Comparing methods with experiment: density

### Ca4YO(BO3)3 (Cm)
| source | value | notes |
|---|---|---|
| HSE06 | 3.28 g/cm³ | calculated |
| r2SCAN+rVV10 | 3.33 g/cm³ | calculated |
| r2SCAN | 3.29 g/cm³ | calculated |
| experiment | 3.31 g/cm³ | single crystal |
| experiment | 3.269 g/cm³ | - |

### SnBr4 (P21/c)
| source | value | notes |
|---|---|---|
| r2SCAN+rVV10 | 4.11 g/cm³ | calculated |
| r2SCAN+D3(BJ) | 4.005 g/cm³ | calculated |
| experiment | 3.7 g/cm³ | 298 K |

### Sc2S3 (Fddd)
| source | value | notes |
|---|---|---|
| PBEsol | 3.01 g/cm³ | calculated |
| HSE06 | 2.9 g/cm³ | calculated |
| r2SCAN | 2.89 g/cm³ | calculated |
| r2SCAN+rVV10 | 2.94 g/cm³ | calculated |
| experiment | 2.917 g/cm³ | x-ray |
| experiment | 2.91 g/cm³ | orthorhombic, 298 K |

### stannite-type Cu2FeGeSe4
| source | value | notes |
|---|---|---|
| r2SCAN | 5.48 g/cm³ | calculated |
| experiment | 5.47 g/cm³ | tetragonal, calculated from X-ray cell |